Calculated properties

At the RPBE//rev-vdW-DF2 level, the O-transfer step from adsorbed CFO to the Ir(100) surface, CFO* → CF* + O* shows an E<sub>TS</sub> − E<sub>IS</sub>, with the adsorbed reactant as initial state of 0.94 eV.

At the r²SCAN ΔSCF level, Ba<sub>Hf</sub>-S<sub>O</sub> in monoclinic hafnia (charge -2, on the O site with 3 Hf at 2.04 to 2.14 Å, atom: Hf with 6 O at 2.02 to 2.25 Å and 1 S at 2.44 Å, 2.4 Å from the defect) (remark: such values missed their lab check, which had only other elements; the frozen core may make Hf's shifts 10 to 20% too large) shows a Hf 4f BE shift vs. pristine crystal of -0.70 eV, a Hf 4f initial-state CLS vs. defect-free bulk of -0.50 eV and a screening contribution to the Hf 4f binding-energy shift with respect to the pristine crystal of -0.20 eV.

According to rev-vdW-DF2, NH<sub>3</sub>(ad) → NH<sub>2</sub>(ad) + H(ad) on EtCp/Rh(211) (EtCp precoverage 1.7 × 10¹⁴ cm⁻²) (1.78 nm² cell) (remark: this method missed its lab check on clean surfaces' barriers; the clean surface's cell may differ in width) has a transition-state energy relative to that on the clean surface, both referenced to the gas phase of 0.30 eV.

At the PBEsol on r²SCAN+rVV10 geometries level, a free-standing (111) slab of cubic (Fm-3m) ZrO<sub>2</sub> with 5 cation layers (with 2 × (O replaced by 2 F) on each face per 45 Å² cell) (remark: not checked against measurements) shows a parent-crystal ΔE vs. bulk monoclinic (P21/c) of 143.3 meV per cation.

According to PBEsol on rescaled r²SCAN geometries, a freestanding 0.65 nm (11-20) film of MoP (molybdenum phosphide) (P-6m2, no. 187) (4 atomic layers, with 5.6 F atoms/nm² adsorbed in an ordered layer on the top face, 300 K, current along [1-100]) (remark: not checked against measurements) has a ballistic conductance per unit width G/W of 1.41 G₀/nm, a Sharvin conductance per unit area of 0.170 ×10¹⁵ S/m², an area-normalized ballistic conductance relative to bulk of 0.274, an electrical conductivity normalized to the bulk value for the same constant relaxation time of 0.0640 and a ballistic conductance ratio G/G<sub>clean</sub> (same crystallographic direction) of 0.436.

At the rev-vdW-DF2//r²SCAN+rVV10 level, the etch reaction MnCl2(s) + dmpe(g) → MnCl2(dmpe)(g) (dmpe = 1,2-bis(dimethylphosphino)ethane) of bulk MnCl2 (R-3m) (remark: only r2SCAN+rVV10 has a lab check's verdict) shows a total reaction energy per atom removed of 0.14 eV.

At the r²SCAN level, Cl<sub>O</sub>-V<sub>O</sub> in rutile germania (in the lowest form on its migration path) (remark: the pair may not be bound; a rival form or path lies close; not checked against measurements) shows a relaxation volume at charge +3, Fermi level at the top of the valence band of 16.2 Å^3 and a relaxation volume at charge +3, Fermi level at the bottom of the conduction band of 40.9 Å^3.

According to r²SCAN+rVV10, a surface Ge atom (bonded to H and 2 Ge, and to Cl of the adsorbate; level with the adsorbate-free surface's top heavy atom; one of 2 alike) beside reacted Cl2 (split into 2 × Cl (on Ge)) on hydrogen-passivated Ge(100)-2×1 surface with a single H on every dimer atom (coverage 0.78 per nm²) (remark: other products may be lower) has a length of the Ge–H bond of 1.53 Å, a d_Ge-Ge of 2.43 Å and a Ge(surface)-Cl(adsorbate) bond distance of 2.19 Å.

According to PBEsol ΔSCF on r²SCAN geometries, Zn<sub>Ga</sub>-V<sub>As</sub> in cubic gallium(III) arsenide (charge +2, atom: Zn with 3 As at 2.38 Å, part of the defect) (remark: such values missed their lab check, which had only other elements; one k-point can split like atoms by about 0.3 eV) has a Zn 2p core-level shift with respect to Zn_Ga in the -1 charge state of 1.11 eV.

According to PBEsol, 3-atom Ti cluster on H-covered Si(100)-(2×1), each dimer atom bearing one H (lowest form found, including any reaction with the surface) (remark: the same calculation in r2SCAN+rVV10 missed its lab check; an atom lies within the surface; it reacts with the surface, and a lower structure may well be missing) has an island binding energy per atom with respect to well-separated adatoms (> 0 if bound) of 1.01 eV.

According to ωB97X-D3(BJ), the gas-phase ligand exchange MnCp2 + Al(CH3)3 → Mn(CH3)Cp + Al(CH3)2Cp (remark: a ground state's spin is unsure) has a r(Mn–C) of the reacting bond in the first reactant of 2.39 Å, a Mayer bond order of the reacting Mn-C bond in the first reactant of 1.41 and a Hirshfeld charge of Mn in the first reactant of 0.37 e.

At the PBEsol ΔSCF on r²SCAN+rVV10 geometries level, a surface O atom (bonded to 2 H and Al; donating an H bond to O; 0.3 Å below the adsorbate-free surface's top heavy atom) beside intact adsorbed MeOH on hydroxylated (0001)-oriented α-Al<sub>2</sub>O<sub>3</sub> slab with 5.1 singly coordinated and 5.1 bridging OH groups per nm² (coverage 0.73 per nm²) (remark: a bond of the surface opens) shows an O 1s binding energy (referenced to the vacuum level of the adsorbate-free surface, calibrated to one measured line) of 539.57 eV and an O 1s relative binding energy (substrate line set to zero) of 3.06 eV.

According to r²SCAN, cubic SrTiO<sub>3</sub> (Pm-3m) doped with Nb on 6.25% of the Ti sites (1.0×10²¹ cm⁻³) (periodic array of neutral dopants, at the undoped r2SCAN lattice, no spin-orbit coupling) (remark: not checked against measurements; forms that distort the whole host were lower) has a Fermi level position above the CBM (pristine host, same electron density, compensating jellium) of 0.153 eV.

According to r²SCAN, one C atom captured by the Nb monovacancy in Nb<sub>2</sub>N (diniobium nitride) (P-31m, no. 162) (C next to 5 Nb and 2 N, including the vacancy's formation, C taken from diamond, removed Nb referred to the pure element) (remark: not checked against measurements; a site further from the vacancy may bind it more) has a solution energy without ZPE correction of 2.40 eV.

According to ωB97M-V/SMD//B3LYP-D4, the aqueous GeHF<sub>2</sub>-SiH<sub>3</sub> + HF reaction (Ge–Si cleavage, SiGe cluster model) (3 further explicit waters, etchant at 1 mol/L, direct path with no adduct) (remark: this method missed its lab check) has a ΔG<sub>PC</sub> relative to isolated reactants (T = 25 °C) of -3.3 kJ/mol.

According to HSE06 + transition-state theory with r²SCAN prefactors, hydrogen interstitial defect in a-In-Ga-O, In/Ga = 1/2 (mean over sites) (remark: a learned potential made the glass; not checked against measurements; leaves out hops that are too fast for the theory, which lowers the mean) has a log10 proton-transfer rate constant (s⁻¹) at 250 °C, O–H···O → O···H–O, lowest-barrier hop, q = +1 of 6.0 and a log10 proton-transfer rate constant (s⁻¹) at 400 °C, O–H···O → O···H–O, lowest-barrier hop, q = +1 of 7.6.

At the PBEsol on r²SCAN geometries level, Os in solid solution in Mo<sub>2</sub>C (dimolybdenum carbide) (Pbcn, no. 60) (rich limits set by the pure elements or spontaneous vacancies, ignoring other compounds) (remark: the same calculation in r2SCAN missed its lab check) shows an equilibrium activation energy for diffusion by the Mo vacancy mechanism, relative to its most stable site (Mo-rich limit) of 5.42 eV and an equilibrium activation energy Q for diffusion via Mo vacancies in the C-rich limit, measured from its lowest-energy site of 5.12 eV.

According to r²SCAN+rVV10, a surface Mo atom (bonded to 10 Mo, and to Mo of the adsorbate; level with the adsorbate-free surface's top heavy atom) beside intact adsorbed Mo(NMe2)4 on uncovered (110) face of molybdenum (coverage 0.89 per nm²) (remark: partly dissociated, with a bond stretched by over 18%) has a min. Mo-Mo bond distance of 2.67 Å, a d<sub>max</sub>(Mo–Mo) of 3.20 Å and a d(Mo–Mo) to the adsorbate of 2.58 Å.

According to r²SCAN on HSE06 geometries, Au<sub>Si</sub> in 4H-silicon carbide (4H polytype, charge -1, spin 1, on the hexagonal site of Si, about Cs symmetry, nucleus: C with 4 Si at 1.87 to 1.89 Å, 4.78 Å from the atom with the most spin, mean of 4 alike) (remark: the ground state is unsure; in a test radical the isotropic part was over 25% off the all-electron value) has an isotropic ¹³C hyperfine coupling constant of 9.11 MHz and a ¹³C anisotropic hyperfine parameter b (A∥ = a + 2b) of 2.35 MHz.

At the HSE06 on r²SCAN geometries level, an O atom (bonded to 3 In; 3.85 Å from the defect) at an O vacancy (charge 0; the missing O was bonded to 3 In; nearest metals In at 1.9 Å, In at 2.0 Å, In at 2.3 Å, In at 2.5 Å and In at 3.4 Å) in non-crystalline In<sub>2</sub>O<sub>3</sub> (remark: such values missed their lab check; a learned potential made the glass; it may ionize in a larger cell; includes a lasting rearrangement of the glass) shows a C_Q(¹⁷O) of 3.90 MHz.

According to rev-vdW-DF2, the band of the antisymmetric W-O stretch of O bonded to Si and three W (the lower in wavenumber of 2 such; one mode per cell) at the reacting site after the step SiMe3(NMe2) → SiMe3* + NMe2* on W(110), with half a layer of O in threefold hollows (2×1) (1.1 nm² cell) (remark: the product may have lower forms) has an average length of the bonds undergoing the stretching vibration of 2.269 Å.

According to r²SCAN ΔSCF on r²SCAN+rVV10 geometries, a C atom (in CH3Cl2Si; bonded to 3 H and Si) of reacted SiMeCl3 (split into CH3Cl2Si (on Si and Ti) and Cl (on Ti)) on bare, unpassivated (001) surface of the C54 polymorph of TiSi<sub>2</sub> (coverage 0.64 per nm²) (remark: not checked against measurements; the thin slab distorts; the surface is metastable, as it has a lower form; other products may be lower) has an initial-state part of the C 1s shift (relative to C bonded to 3 H and Si in gaseous SiMeCl3, after adding the adsorbate-free surface's work function) of -0.32 eV.

According to r²SCAN, InAs (indium(III) arsenide) (F-43m, no. 216) (under a constant hydrostatic tension of 2 GPa, in shear on (111) along [11-2], other stresses relaxed, stress and strain counted from the hydrostatic state) has a lowest phonon frequency on a small supercell's q-grid at shear strain γ = 35% (zone-center acoustic modes omitted, negative for an unstable mode) of 1.08 THz.

At the r²SCAN on HSE06 geometries level, B<sub>Si</sub>-Si<sub>Hf</sub> in zircon-type hafnium orthosilicate (charge 0, spin 1/2, about C1 symmetry, nucleus: B with 3 O at 1.38 to 1.39 Å, part of the defect, 3.07 Å from the atom with the most spin) (remark: a lower, rearranged state exists) shows a ¹¹B quadrupolar coupling constant C<sub>Q</sub> of 3.43 MHz and a spin density integrated over the atom's Voronoi cell of 0.000 electrons.

At the HSE06 level, an N dangling bond (backed by two Si and one Ga) near the interface of Si3N4 on the polar faces of GaN (1.3 Å into the amorphous Si3N4 from interface 1, the Ga face, (0001), of GaN against Si3N4) (remark: one site in one model; the carrier is trapped on other atoms nearby; this method missed its lab check) shows an energy of the 0/-1 transition level relative to the valence-band edge of GaN of 1.05 eV, a conduction band minimum of GaN minus the (0/-1) charge transition level of 2.16 eV, a defect level (0/-1) above E<sub>V</sub> of a-Si<sub>3</sub>N<sub>4</sub> of 0.56 eV and an E<sub>C</sub> − E<sub>t</sub> (0/-1, a-Si<sub>3</sub>N<sub>4</sub>) of 3.88 eV.

According to rev-vdW-DF2, cyclo[CCHCH2CH2CHCHCH2CH] adsorbed on Pt(111) has a net QTAIM charge on the adsorbate of 0.14 e, an adsorbate-induced work function change, one adsorbate per 1.29 nm² of -1.33 eV and an ω<sub>max</sub> of the adsorbate (harmonic) of 3014 cm^-1.

At the PBEsol ΔSCF on HSE06 geometries level, an O atom (bonded to 3 Al at 1.79 to 1.96 Å; 4.6 Å into the amorphous Al2O3 from the interface) in a stack of (100)-oriented orthorhombic HfO<sub>2</sub> on amorphous Al<sub>2</sub>O<sub>3</sub> (remark: atoms' shifts narrowly missed their lab check; one small model of the interface) shows a ΔE<sub>B</sub>(O 1s) referenced to the average line position inside the a-Al<sub>2</sub>O<sub>3</sub> layer of -0.15 eV, an initial-state O 1s CLS (vs. a-Al<sub>2</sub>O<sub>3</sub> interior average) of 0.03 eV and a ΔBE(O 1s) from final-state screening (vs. a-Al<sub>2</sub>O<sub>3</sub> interior average) of -0.18 eV.

According to r²SCAN+rVV10, the reaction O-SiMe2(NMe2)* + O → O-SiOMe(NMe2)* + Me (ligand's substitution by a radical; following O-H* + SiMe2(NMe2)2 → O-SiMe2(NMe2)* + HNMe2; the grafted Si is bonded to one O of the surface) on hydroxylated α-cristobalite SiO<sub>2</sub>(101) (single silanols, 4.9 OH/nm²) (1.63 nm² cell) has an outward dipole moment change Δμ per cell after the reaction step, relative to the surface before it, excluding any gas-phase product of 0.05 e Å.

According to harmonic transition-state theory on r²SCAN+rVV10//rev-vdW-DF2, the surface reaction CH<sub>3</sub>C(CH<sub>3</sub>)NCHCH_ads → CH<sub>3</sub>CCH<sub>3</sub>_ads + CHCHN_ads on NiAl(100), Al termination (remark: the same calculation in rev-vdW-DF2 missed its lab check on barriers) has a log10(k<sub>1</sub>/s⁻¹), forward step, T = 200 °C of 5.1, a log10(k<sub>1</sub>/s⁻¹), forward step, T = 300 °C of 6.5, a log10(k<sub>1</sub>/s⁻¹), forward step, T = 400 °C of 7.5 and a log10 k<sub>b</sub> (s⁻¹ per site, unit coverages) at 300 °C of -1.0.

At the r²SCAN with semicore states level, an O atom (bonded to 2 In and 1 Ga at 1.85 to 2.23 Å) in amorphous multicomponent oxide with In, Ga and Zn cations in a mole ratio of 3:2:1 (defect-free, quenched sample 3) (remark: such values missed their lab check; a learned potential made the glass) shows a C_Q(¹⁷O) of 4.89 MHz.

According to r²SCAN + T-matrix, As<sub>In</sub> in ZnInGaO<sub>4</sub> (indium gallium zinc oxide) (R3m, no. 160) (ordered model, neutral) (remark: not checked against measurements; the real, disordered material conducts heat much less well) has a lowest phonon resonance frequency (sharp or broad resonance) in the scattering phase shifts of 2.6 THz.

At the HSE06 on r²SCAN geometries level, an O atom (bonded to 4 In; 3.55 Å from the defect) at interstitial H (charge +1; as a hydroxyl; nearest metals Zn at 2.4 Å, In at 2.6 Å, In at 2.7 Å, In at 2.8 Å and In at 3.4 Å) in amorphous multicomponent oxide with In, Ga and Zn cations in a mole ratio of 3:1:1 (remark: such values missed their lab check; a learned potential made the glass) shows a C_Q(¹⁷O) of -1.82 MHz.